With HSE06 on r²SCAN geometries, we obtain for an H atom (neighbours Zn at 1.66 Å (which has 3 O), Zn at 1.68 Å (4 O); nearest O at 2.61 and 2.78 Å) at interstitial H (charge -1; as H on metal; nearest metals Zn at 1.7 Å, Zn at 1.7 Å, Ga at 2.9 Å, Zn at 3.2 Å and Zn at 3.2 Å) in non-crystalline Ga-Zn oxide of metal composition Ga:Zn = 1:5 (remark: such values missed their lab check, which had only other elements; a learned potential made the glass; usually not the lowest form at this charge) a C_Q(²H) of -0.043 MHz and an EFG asymmetry parameter η of 0.74.

Calculations on an H atom (neighbours Ga at 1.63 Å (which has 3 O), Zn at 1.88 Å (3 O); nearest O at 2.82 and 2.92 Å) at an O vacancy holding one H (charge -1; as H on metal; the missing O was bonded to 1 Ga and 2 Zn; nearest metals Ga at 1.7 Å, Zn at 2.0 Å, Zn at 2.3 Å, Zn at 2.8 Å and Ga at 3.6 Å) in non-crystalline Ga-Zn oxide of metal composition Ga:Zn = 1:1 with HSE06 on r²SCAN geometries (remark: such values missed their lab check, which had only other elements; a learned potential made the glass; it may ionize in a larger cell; metals trap two of the electrons) yield a C_Q(²H) of 0.069 MHz and an EFG asymmetry parameter η of 0.31.